[PBE] molybdenum diphosphide (space group Cmc2₁), (0 1 0) facet, d_slab = 5.6 Å: electronic DOS in a window of about ±0.2 eV centered on the Fermi energy = 0.590 states/eV per atom